Simulation summary

Fe3Co2Ni in P2/m; BLYP; DOS near E_F (about ±0.4 eV): 1.022 states/eV per atom; spin polarization near E_F: -68.62 %; largest on-site spin moment: 2.703 μ_B